Computed values

crystal  space group  functional  atomic volume [Å3/atom]
Hf2Zr2CN3  R-3m  DFT-r2SCAN  12
CNBr  Pmmn  r²SCAN+D4  22